Computed values

rhombohedral NaHoS₂(10-14) with a cubic AgCl(100) overlayer by r²SCAN+rVV10 -> interfacial work of separation 1.07 J/m², shortest nearest-neighbor distance across the interface 2.53 Å, interfacial dipole shift 0.778 eV
tetragonal SrAu₂O₄(110) with a cubic NaCl(110) overlayer by r²SCAN+rVV10 -> interfacial work of separation 0.780 J/m², shortest nearest-neighbor distance across the interface 2.16 Å, interfacial dipole shift -0.225 eV
monoclinic ScAl₃N₄(010) [wurtzite (11-20)] with a trigonal MgBr₂(0001) overlayer by r²SCAN+rVV10 -> interfacial work of separation 0.269 J/m², shortest nearest-neighbor distance across the interface 2.99 Å, interfacial dipole shift -0.251 eV
perovskite CaSnO₃(001) with a tetragonal SnO₂(100) overlayer by r²SCAN+rVV10 -> interfacial work of separation 2.71 J/m², shortest nearest-neighbor distance across the interface 2.01 Å, interfacial dipole shift 2.00 eV
palmierite-type Ba₃V₂O₈(0001) with a tetragonal AlInAs₂(100) [zincblende (110)] overlayer by r²SCAN+rVV10 -> interfacial work of separation 0.239 J/m², shortest nearest-neighbor distance across the interface 3.45 Å, interfacial dipole shift 0.508 eV
P-6m2 WC(11-20) on I4/mcm Mo5Si3(101) by r²SCAN+rVV10 -> interfacial work of separation 5.40 J/m², shortest nearest-neighbor distance across the interface 1.94 Å, contact potential difference (CPD) 0.447 eV
Fm-3m CaF2(110) on F-43m CdSe(110) by r²SCAN+rVV10 -> interfacial work of separation 0.307 J/m², shortest nearest-neighbor distance across the interface 2.26 Å, interfacial dipole shift -1.06 eV
tetragonal ZrO₂(001) with a cubic LiCl(100) overlayer, fit 2 by r²SCAN+rVV10 -> interfacial work of separation 0.264 J/m², shortest nearest-neighbor distance across the interface 2.04 Å, interfacial dipole shift -0.175 eV
Rh(001) on MoN(10−11) (δ-MoN structure) by r²SCAN+rVV10 -> interfacial work of separation 4.37 J/m², work of adhesion Wad (at most 2γ_metal) 4.37 J/m², Young–Dupré contact angle 65.0 degrees, interface distance d_int 1.89 Å
monoclinic MoO₂(10-1) with a fcc Pd(111) overlayer, fit 2 by r²SCAN+rVV10 -> interfacial work of separation 1.79 J/m², shortest nearest-neighbor distance across the interface 1.99 Å, contact potential difference (CPD) 0.491 eV
hexagonal Cr₂AlC(10-10) with a cubic TiN(100) overlayer by r²SCAN+rVV10 -> interfacial work of separation 1.26 J/m², shortest nearest-neighbor distance across the interface 1.94 Å, contact potential difference (CPD) -1.63 eV
P63/mmc Zr2InN(0001) on Pm-3m KTaO3(110), fit 2 by r²SCAN+rVV10 (remark: this method failed a lab check: work of separation) -> interfacial work of separation 2.50 J/m²
pyrochlore La₂Zr₂O₇(110) with an orthorhombic perovskite NaMgF₃(001) overlayer by r²SCAN+rVV10 -> interfacial work of separation 0.758 J/m², shortest nearest-neighbor distance across the interface 2.09 Å, interfacial dipole shift 0.374 eV
cubic CaO(100) with a cubic ZrN(100) overlayer, fit 2 by r²SCAN+rVV10 (remark: this method failed a lab check: work of separation) -> interfacial work of separation 0.671 J/m²
P63/mmc Ti(0001) on F-43m CuI(111)A, fit 2 by r²SCAN+rVV10 (remark: this method failed a lab check: work of separation) -> interfacial work of separation 1.92 J/m²
orthorhombic BaTiO₃(100) with a cubic KMgF₃(100) overlayer by r²SCAN+rVV10 -> interfacial work of separation 1.89 J/m², shortest nearest-neighbor distance across the interface 2.02 Å, interfacial dipole shift 1.53 eV
tetragonal TiH₂(112) with a hexagonal WC(10-10) overlayer, fit 3 by r²SCAN+rVV10 -> interfacial work of separation 3.05 J/m², shortest nearest-neighbor distance across the interface 2.03 Å, contact potential difference (CPD) 2.14 eV
rock-salt MgO(100) with a WC-type ZrTe(10-10) overlayer by r²SCAN+rVV10 (remark: this method failed a lab check: work of separation) -> interfacial work of separation 0.341 J/m²
B2 ErMg(100) with a hexagonal Mg(0001) overlayer by r²SCAN+rVV10 -> interfacial work of separation 1.65 J/m², shortest nearest-neighbor distance across the interface 3.12 Å, contact potential difference (CPD) 0.790 eV
cubic NaF(100) with a cubic YZn(100) overlayer by r²SCAN+rVV10 (remark: this method failed a lab check: work of separation) -> interfacial work of separation 0.380 J/m²
loellingite FeAs₂(101) with a cubic CaSe(100) overlayer by r²SCAN+rVV10 -> interfacial work of separation 0.684 J/m², shortest nearest-neighbor distance across the interface 2.84 Å, interfacial dipole shift -1.18 eV
monoclinic La₂Si₂O₇(001) with a tetragonal AgAlSe₂(110) overlayer by r²SCAN+rVV10 -> interfacial work of separation 0.878 J/m², shortest nearest-neighbor distance across the interface 1.78 Å, interfacial dipole shift 1.05 eV
monoclinic SrGa₄O₇(100) with a tetragonal MgF₂(101) overlayer by r²SCAN+rVV10 -> interfacial work of separation 1.53 J/m², shortest nearest-neighbor distance across the interface 1.88 Å, interfacial dipole shift -0.810 eV
orthorhombic BaTiO₃(100) with a tetragonal Sr₃Ti₂O₇(001) overlayer by r²SCAN+rVV10 -> interfacial work of separation 2.99 J/m², shortest nearest-neighbor distance across the interface 1.92 Å, interfacial dipole shift -2.86 eV